| Compound | Symmetry | System | Method | Remark | Result | experiment |
|---|---|---|---|---|---|---|
| tetragonal rubidium niobium oxide (RbNbO3) | #84 | - | HSE06 | - | calculated band gap Eg 4.19 eV | - |
| orthorhombic GaLiO4Si | #74 | - | r2SCAN | - | total magnetic moment per atom 0.00 Bohr magnetons per atom | - |
| rhombohedral lanthanum copper telluride (LaCuTe2) | #166 | - | HSE06 | - | calculated min. direct gap 2.75 eV; calculated band gap with SOC 1.86 eV | - |
| rhombohedral lutetium indium zirconium nitride (Lu27In7ZrN35) | #146 | H_i | r2SCAN | - | H–host binding energy for a single guest atom -1.33 eV | - |
| TiWFe4Al2 | P4/mmm | (100) surface, no spin | r2SCAN | - | surface energy σ 3.24 J m⁻² | - |
| orthorhombic thorium osmium phosphide (ThOs2P2) | #62 | - | r2SCAN | - | total magnetic moment per atom 0.00 Bohr magnetons per atom | - |
| rhombohedral Y-Pd-Au compound Y3PdAu | #146 | - | r2SCAN | - | formation energy from the elements -0.74 eV per atom | - |
| tetragonal cesium beryllium niobium selenide (CsBeNbSe4) | #82 | - | r2SCAN | - | volume per atom 31.4 Å^3/atom | - |
| hexagonal nickel gallium germanide (Ni3Ga2Ge) | #191 | (0001)-oriented surface, another cut, no spin | r2SCAN | - | vacuum work function 4.52 eV | - |
| LaDyAl2O6 | R32 | (10-14) surface | r2SCAN | 4f levels left out | ionization potential 6.56 eV | - |
| rhombohedral protactinium zirconium carbide (PaZrC2) | #166 | - | r2SCAN | - | formation energy from the elements -0.77 eV per atom | - |
| tetragonal Ir-Ga-Sn compound Ir2Ga2Sn (113) | #116 | - | r2SCAN | - | surface energy σ 1.45 J m⁻² | - |
| trigonal Li-Ru compound LiRu7 | #164 | - | r2SCAN | - | formation energy from the elements 0.04 eV per atom | - |
| Ti4AlO2 | P63/mmc | (20-21) surface | r2SCAN | - | surface energy σ 1.89 J m⁻² | - |
| orthorhombic potassium vanadium oxide (KV2O5) | #59 | - | PBEsol | - | total magnetic moment per atom 0.00 Bohr magnetons per atom | - |
| Pd3Se8 | P1 | - | r2SCAN | - | volume per atom 26.1 Å^3/atom | - |
| K12SiTe3F10 | Pmmm | (110) surface | r2SCAN | the crystal distorts in a learned potential | electron affinity (semilocal DFT) -0.15 eV; ionisation energy I at the semilocal level 2.88 eV | - |
| cubic lithium magnesium titanium oxide (Li2MgTi3O8) | #198 | - | HSE06 | - | calculated min. direct gap 5.09 eV | - |
| tetragonal N2O5Ta2Y2 | #141 | - | r2SCAN | - | mass density 7.75 g/cm^3; cohesive energy 7.25 eV per atom | - |
| hexagonal rhenium boride (Re3B) | #193 | - | r2SCAN | - | mass density 17.97 g/cm^3; cohesive energy 7.12 eV per atom; DOS at EF 0.616 per eV per atom | Re3B (Cmcm): density = 19.4 g/cm³ |
| hexagonal scandium rhodium telluride (ScRhTe) | #186 | - | r2SCAN | - | volume per atom 20.1 Å^3/atom | - |
| CaNi4Sb2 | I4/mcm | - | r2SCAN | - | total magnetic moment per atom 0.00 Bohr magnetons per atom | - |
| Hf2TaGe2 | P4/mbm | (221) surface | r2SCAN | - | surface energy σ 2.07 J m⁻² | - |
| orthorhombic molybdenum manganese carbide (Mo2MnC2) | #63 | - | r2SCAN | - | B0 275 GPa | - |
| tetragonal Mn-Co compound MnCo | #99 | - | r2SCAN | - | volume per atom 12.2 Å^3/atom | - |
| tetragonal titanium iron tin silicide (Ti2Fe4SnSi) | #123 | (001)-oriented surface | r2SCAN | may be polar | surface energy σ 2.04 J m⁻² | - |
| Sr3Be2ZnSi3 | Cmcm | (311) surface | r2SCAN | - | surface energy σ 1.01 J m⁻² | - |
| Rb2PdAu2 | Cmce | (010) surface, slab: large | RPBE | relaxed again to a b axis 7% longer than its try's | RPBE ΔE_ads(*H) 0.10 eV; CO adsorption energy (RPBE) -0.84 eV; RPBE ΔΔE_ads (H − CO) 0.93 eV | - |
| tetragonal cadmium indium aluminum sulfide (Cd5In6Al4S20) | #82 | (120)-oriented surface | r2SCAN+rVV10 | - | surface energy σ 0.75 J m⁻² | - |
| Hg4BeSe5 | I-4 | (100) surface | r2SCAN+rVV10 | - | surface energy σ 0.33 J m⁻² | - |
| rhombohedral CdInPS (11-20) | #160 | - | r2SCAN+rVV10 | - | surface energy σ 0.71 J m⁻² | - |
| cubic zinc titanium oxide (Zn2Ti3O8) | #212 | - | r2SCAN+U | - | modulus of rigidity (G) 56 GPa; tensile modulus 148 GPa | - |